Computed values

[binary-encounter-Bethe (BEB) theory on G0W0 levels//ωB97X-D3(BJ)] gaseous GeCl2(NHMe2), name: dichloro(dimethylamine)germanium (remark: not checked against measurements): total ionization cross section at an incident electron energy of 70 eV = 19.5 Å², total ionization cross section at an incident electron energy of 100 eV = 18.6 Å², total ionization cross section at an incident electron energy of 200 eV = 14.3 Å², total ionization cross section at an incident electron energy of 500 eV = 8.15 Å², total ionization cross section at an incident electron energy of 1000 eV = 4.88 Å²
[binary-encounter-Bethe (BEB) theory on G0W0 levels//ωB97X-D3(BJ)] gaseous ReOCl2, name: dichlorooxorhenium (remark: not checked against measurements): total ionization cross section at an incident electron energy of 70 eV = 13.2 Å², total ionization cross section at an incident electron energy of 100 eV = 12.9 Å², total ionization cross section at an incident electron energy of 200 eV = 10.3 Å², total ionization cross section at an incident electron energy of 500 eV = 6.06 Å², total ionization cross section at an incident electron energy of 1000 eV = 3.68 Å²
[binary-encounter-Bethe (BEB) theory on G0W0 levels//ωB97X-D3(BJ)] gaseous Ru(OAc)2, name: bis(acetato)ruthenium (remark: not checked against measurements): total ionization cross section at an incident electron energy of 70 eV = 21.8 Å², total ionization cross section at an incident electron energy of 100 eV = 21.9 Å², total ionization cross section at an incident electron energy of 200 eV = 18.3 Å², total ionization cross section at an incident electron energy of 500 eV = 11.2 Å², total ionization cross section at an incident electron energy of 1000 eV = 6.90 Å²
[binary-encounter-Bethe (BEB) theory on G0W0 levels//ωB97X-D3(BJ)] gaseous InCl2(NMe2), name: dichloro(dimethylamido)indium (remark: not checked against measurements): total ionization cross section at an incident electron energy of 70 eV = 19.1 Å², total ionization cross section at an incident electron energy of 100 eV = 18.6 Å², total ionization cross section at an incident electron energy of 200 eV = 14.8 Å², total ionization cross section at an incident electron energy of 500 eV = 8.82 Å², total ionization cross section at an incident electron energy of 1000 eV = 5.38 Å²